Simulation summary

Q: What does DFT-r2SCAN give for triclinic Mg2Hg3CdO6 in P1?
A: The energy of mixing from Hg2MgO3 and Cd2MgO3 in the Cmc21 structure is -1.022 meV/atom.